- hcp Cu (P6₃/mmc, No. 194), (0001) in-plane biaxial strain of +2%, no out-of-plane cell relaxation: GFN1-xTB (tight binding) lowest ω_opt(Γ) (< 0 if imaginary) 62.42 1/cm
- Bi₂Sn₂Ni₃ (Cm, No. 8): PET-OMat-S (machine-learned potential) lowest ω_opt(Γ) (< 0 if imaginary) 69.72 1/cm
- CoAl3 (Pm-3m), -1.5% uniaxial strain along [111]: CHGNet 0.3.0 (machine-learned potential) lowest ω_opt(Γ) (< 0 if imaginary) -55.71 1/cm
- Li8PtO6 (R-3), at 2.5 GPa: DFT (PBEsol) lowest ω_opt(Γ) (< 0 if imaginary) 201.0 1/cm, mean clamped-ion dielectric constant 3.980, orientationally averaged refractive index in the long-wavelength limit 1.995, ne − no 0.042
- TaLiO₃ (Cmcm, No. 63), biaxial ε∥ = -3%, (100) plane: DFT (PBEsol) lowest ω_opt(Γ) (< 0 if imaginary) 46.10 1/cm
- MoTe₂, 2D form, isotropic in-plane strain of +1%: DFT (PBE) lowest ω_opt(Γ) (< 0 if imaginary) 112.6 1/cm
- AlBi₃O₆ (Imm2, No. 44): SevenNet-0 (machine-learned potential) lowest ω_opt(Γ) (< 0 if imaginary) -38.75 1/cm
- Ni₂PtCo (R3m, No. 160): EAM (force field) lowest ω_opt(Γ) (< 0 if imaginary) 67.64 1/cm